Calculated properties

crystal	case	theory	mean bond length d_O–Ga from the defect O to its 2 nearest Ga atoms (64-atom host supercell, 1×1×1 k-mesh) [Å]	d(Mg–O) at the defect (64-atom host supercell, 1 k-point) [Å]
gallium arsenide	oxygen–magnesium defect pair (OAs–MgGa), q = -2, point group Cs	RPBE at r2SCAN's lattice	1.941	2.008